Q: What does DFT-r2SCAN give for Ba2CuO2(BO3) (I-42m)?
A: The atomic volume is 13.8 A^3/atom.

Task: estimate the DFT-r2SCAN result for the (100) surface of Co2Pd14S7 (Fmm2).
Answer: surface formation energy 1.06 J/m^2

Task: estimate the DFT-r2SCAN result for Ni₁₆OS₁₅ (P-6m2).
Answer: atomic volume 13.7 A^3/atom

Task: estimate the r2SCAN+rVV10 result for YBi₂SbTe₆ (P2/m).
Answer: atomic volume 34.6 A^3/atom

Task: estimate the DFT-r2SCAN result for La₃Hf₄N₃ (P2₁/c).
Answer: calculated density 10.05 g/cm^3, E_hull (compound itself excluded from the hull) 79 meV/atom, energy of cohesion 6.27 eV atom⁻¹ and density of states at the Fermi level 0.64 per eV per atom

Task: estimate the DFT-PBEsol result for the (114) surface of chalcopyrite ZnSnN2 (I-42d).
Answer: surface formation energy 1.79 J/m^2

Q: What does DFT-r2SCAN give for LaScHfO₅ (Pnnm)?
A: The calculated density is 7.27 g/cm^3, the E_hull (compound itself excluded from the hull) is 220 meV/atom and the energy of cohesion is 7.20 eV atom⁻¹.

Task: estimate the r2SCAN+U result for YTi₁₅O₂₄ (Cm).
Answer: calculated density 4.28 g/cm^3 and E_hull (compound itself excluded from the hull) 42 meV/atom

Q: What does r2SCAN+U+rVV10 give for BiCoGaO6 (P-31c)?
A: The atomic volume is 10.5 A^3/atom.

Q: What does r2SCAN+rVV10 give for Cr₂IrSe₅ (Pm)?
A: The calculated density is 7.19 g/cm^3, the E_hull (compound itself excluded from the hull) is 78 meV/atom, the energy of cohesion is 4.17 eV atom⁻¹ and the density of states at the Fermi level is 0.23 per eV per atom.

Q: What does r2SCAN+U give for SrFeSiO₄ (Pnma) (remark: the magnetic order is undecided)?
A: The maximum atomic magnetic moment μ_max is 3.53 μB, the spontaneous magnetization is 0.00 T and the magnetic energy difference ΔE = E_other − EFM (lowest-energy other order) is -0.7 meV per magnetic atom.

Task: estimate the r2SCAN+U result for Cs₃FeI₂Br₃F (Pc).
Answer: calculated Eg^dir 1.44 eV

Q: What does DFT-PBEsol give for MgHfZn₂ (I4/mmm)?
A: The calculated density is 8.14 g/cm^3 and the density of states at the Fermi level is 0.36 per eV per atom.

Task: estimate the r2SCAN+U result for Rb₃LiMn₂ScF₁₁ (P4/nmm).
Answer: net magnetic moment μ 0.00 μ_B/atom

Q: What does DFT-r2SCAN give for LaSc₃Si₃ (P2₁/c) (remark: the magnetic order is undecided)?
A: The net magnetic moment μ is 0.06 μ_B/atom.

Task: estimate the DFT-r2SCAN result for Ti₂MnIr (Fm-3m).
Answer: atomic volume 13.9 A^3/atom

Q: What does DFT-r2SCAN give for Sc₂ZrO (Cmmm)?
A: The calculated density is 4.65 g/cm^3, the E_hull (compound itself excluded from the hull) is 40 meV/atom, the energy of cohesion is 5.72 eV atom⁻¹ and the density of states at the Fermi level is 0.89 per eV per atom.

Task: estimate the DFT-r2SCAN result for ScCoPdSn(113) surface (P4/nmm).
Answer: WF 3.92 eV

Q: What does r2SCAN+U give for Mn₅O₈ (R-3)?
A: The magnetic energy difference ΔE = E_other − EFM (lowest-energy other order) is 22 meV per magnetic atom.

Q: What does r2SCANh give for Cs2Mn2SnGeF6 (C2221)?
A: The calculated Eg^dir is 1.76 eV, the calculated density is 5.15 g/cm^3 and the E_hull (compound itself excluded from the hull) is 211 meV/atom.

Task: estimate the DFT-r2SCAN result for ThC (R3m).
Answer: calculated density 10.48 g/cm^3, E_hull (compound itself excluded from the hull) 30 meV/atom and energy of cohesion 7.16 eV atom⁻¹
In the lab, ThC (NaCl type, Fm-3m) shows a density of 10.67 g/cm³ (X-ray density). In the lab, ThC (cubic, Fm-3m) shows a cohesive energy of 7.35 eV per atom (atomization energy from thermochemical data at 298 K).

Q: What does DFT-r2SCAN give for Ca₂RuIn (Immm)?
A: The formation energy per atom is -0.04 eV atom⁻¹.

Task: estimate the r2SCAN+rVV10 result for Zr₂AlSb₂ (P2₁).
Answer: calculated density 6.97 g/cm^3, E_hull (compound itself excluded from the hull) 44 meV/atom, energy of cohesion 4.94 eV atom⁻¹ and density of states at the Fermi level 0.39 per eV per atom

Q: What does DFT-HSE06 give for SrLa₂MnAl₂O₉ (I4/mmm)?
A: The calculated energy band gap is 1.77 eV.

Task: estimate the r2SCAN+rVV10 result for AgSi₃As₅ (P2₁/c).
Answer: calculated density 4.63 g/cm^3, E_hull (compound itself excluded from the hull) 56 meV/atom, energy of cohesion 3.70 eV atom⁻¹ and density of states at the Fermi level 0.08 per eV per atom

Q: What does r2SCAN+rVV10 give for ZnGaSe₂ (Cmc2₁) (no spin)?
A: The atomic volume is 23.9 A^3/atom.

Q: What does r2SCAN+U give for TiTaO₄ (P-1)?
A: The atomic volume is 13.2 A^3/atom.

Task: estimate the DFT-r2SCAN result for TlCuF₆(210) surface (Fm-3m) (remark: may be polar).
Answer: surface formation energy 0.61 J/m^2

Task: estimate the DFT-r2SCAN result for Al₅N₄ (Cmc2₁).
Answer: net magnetic moment μ 0.00 μ_B/atom

Task: estimate the r2SCAN+rVV10 result for BaSn2AsN (Pna21).
Answer: net magnetic moment μ 0.00 μ_B/atom

Task: estimate the DFT-r2SCAN result for Ca₄SiO₂ (Cmmm).
Answer: atomic volume 21.4 A^3/atom

Q: What does DFT-r2SCAN give for TiFe₄ZnSi₂(113) surface (P4/mmm)?
A: The WF is 4.40 eV.